optB88-vdW run on V2Ni8AlGa in P-1 (remark: doubtful: it includes the strain energy of another functional's geometry) finished: E_mix (ref. VNi₄Al and VNi₄Ga, both C2/m) = -2.106 meV atom⁻¹